Simulation summary

HfPt$_2$Au [I4/mmm], ε$_{biax}$ = -1% in the (001) plane; PET-MAD-S 1.6 (machine-learned potential) (remark: without LO-TO splitting); highest optical phonon frequency at Γ 144 1/cm
AgHBrI [Pm]; PBEsol (remark: without LO-TO splitting); highest optical phonon frequency at Γ 1842 1/cm
Ga2AsSb [Cm], +3% uniaxial strain along [100]; PET-OMat-S (machine-learned potential) (remark: without LO-TO splitting); highest optical phonon frequency at Γ 232 1/cm
Si5Ge3Sn2 [R3m]; r2SCAN (remark: without LO-TO splitting); highest optical phonon frequency at Γ 482 1/cm